4H-carborundum, As incorporated on the Si sublattice adjacent to the C self-interstitial, 4H polytype, charge 0, spin 1/2, on the hexagonal site of Si, about Cs symmetry, nucleus: C with 1 C at 1.40 Å and 3 Si at 1.83 to 1.88 Å, 1.4 Å from the atom with the most spin by hybrid DFT (HSE06) -> isotropic ¹³C hyperfine coupling a -4.28 MHz, axial ¹³C hyperfine coupling b (A∥ = a + 2b) 13.0 MHz, net spin on the atom (in its Voronoi cell) 0.132 electrons, net s spin on the atom (in its PAW sphere) 0.001 electrons, net p spin on the atom (in its PAW sphere) 0.058 electrons